First-principles data

ZnIn2P2Te (Imm2, #44) by r2SCAN+rVV10 → incompressibility 64 GPa
Rb2K2TiSiF12 (P-3m1, #164) by HSE06 hybrid DFT → calculated band-gap energy 6.92 eV
NaCaNi2N2 (P4_2/nnm, #134) by r2SCAN meta-GGA → E_form -0.42 eV atom⁻¹
SrCoSb2S5 (P2_1/m, #11) by r2SCAN meta-GGA → E_form -0.77 eV atom⁻¹
Sc2Si (I4/mcm) by r2SCAN meta-GGA → E_form -0.60 eV atom⁻¹
Sc2TcO5 (C2/c) by r2SCAN meta-GGA → shear modulus G 89 GPa, Young's modulus of elasticity 231 GPa
PbSnI3 (P-3m1, #164) by r2SCAN+rVV10 → E_form -0.53 eV atom⁻¹
Cu2CdSiS4 (I-42m, #121) by r2SCAN+rVV10 → shear modulus G 31 GPa, Young's modulus of elasticity 82 GPa
VCoP2 (P-3m1, #164) by r2SCAN meta-GGA → magnetization M 0.00 μB/atom
SrNi2C2 (Amm2, #38) by r2SCAN meta-GGA → V/N 13.2 Å3/atom
HfWO5 (P-1, #2) by r2SCAN+rVV10 → V/N 12.8 Å3/atom
Ag2PdAl (P4/nmm, #129) by r2SCAN meta-GGA → E_form -0.33 eV atom⁻¹
Mg5Fe2O8 (P-3m1, #164) by r2SCAN meta-GGA → stabilization energy of the most stable spin configuration found, collinear or not, relative to the trial's own configuration 30.0 meV per magnetic atom, energy gain of noncollinear order at fixed geometry 37.9 meV per magnetic atom, relative spin angle θ for the closest neighbors that are not collinear 120 °, noncollinear (NCL) energy gain ΔE vs. the lowest collinear (CL) state 30.0 meV per magnetic atom, stabilisation energy of non-coplanar magnetic order with respect to the lowest-energy planar or collinear order 0.0 meV per magnetic atom, energy of the FM state above the lowest magnetic order (collinear or noncollinear) 370 meV per magnetic atom
V6SiC3 (P2_1/m, #11) by r2SCAN+DMFT at 600 K with a fixed double counting → magnetic-ion contribution to the states at the poorer edge of the DMFT gap (0 if there is no gap or a wide band sets it) 0.00 %
BaVC (Pmm2, #25) by r2SCAN meta-GGA → V/N 27.0 Å3/atom
Ga8Si (P222_1, #17) by r2SCAN meta-GGA → ρ_calc 5.33 g/cm3, energy relative to competing phases 62 meV atom⁻¹, atomization energy per atom 2.98 eV atom⁻¹, DOS(E_F) 0.27 per eV per atom